Calculated properties

Calculations on the (010) surface of Ag3BrI2 (Imm2) (20.2 Å film) with HSEsol yield an IP of 6.60 eV.

Calculations on the (10-10) surface of Ga3N2P (P31m) (10.2 Å film) with GGA-PBEsol yield an IP of 5.59 eV.

Calculations on the (11-20) surface of Mg2Se4TeZn3 (R3m, no. 160) (4.1 Å thick layer) with HSE yield an IP of 6.45 eV.

With HSE, we obtain for the (11-20) surface of CuAlSe2 (R3m) (9.9 Å film) an IP of 5.61 eV.

Calculations on the (100) surface of potassium hydrosulfide (KHS) (Cmcm, no. 63) (9.3 Å thick layer) with SCAN yield an IP of 4.81 eV.

Calculations on Ga-site Ge in a sheet of AlGaSe3 (1 out of 6) with GGA-PBEsol (remark: doubtful) yield an IP of 5.06 eV.

Calculations on an isolated sheet of S5Se5Sn4Ti (Cm, no. 8) (2-layer slab) with LDA (remark: doubtful) yield an IP of 5.93 eV.

With r²SCAN, we obtain for the (11-20) surface of NaCrSe2 (R3m) (7.4 Å film) an IP of 4.63 eV.

With r²SCAN, we obtain for the (110) surface of NiO4Ta (I41md, no. 109) (9.3 Å thick layer) an IP of 7.69 eV.

Calculations on an isolated sheet of cadmium iodide (CdI2) (R-3m, no. 166) (4-layer slab) with HSE06+D3 yield an IP of 6.98 eV.

With GGA-PBEsol, we obtain for the (11-20) surface of InSSbSn (R3m, no. 160) (9.5 Å thick layer) an IP of 4.66 eV.

Calculations on the (110) surface of Ba2LiO6Ru (Fm-3m, no. 225) (5.6 Å thick layer) with r²SCAN+D3(BJ)-ATM yield an IP of 4.93 eV.

With TASK, we obtain for the (010) surface of Cd3MgSSe3 (Cm, no. 8) (8.5 Å thick layer) an IP of 6.32 eV.

With N12-SX, we obtain for a sheet of CoTeBr (C2/m) (1 layer) an IP of 5.73 eV.

Calculations on the (11-20) surface of AgF6K (R-3m, no. 166) (11.5 Å thick layer) with GGA-PBEsol yield an IP of 9.49 eV.

Calculations on the (11-20) surface of Cu2KNaTe2 (P-3m1, no. 164) (11.0 Å thick layer) with HISS yield an IP of 4.96 eV.